AM05 run on TiGeO4(0 0 1) surface [P21/c], 9.8-Å-thick slab (remark: doubtful: it includes the strain energy of another functional's geometry) finished: surface energy per unit area = 1.11 J/m^2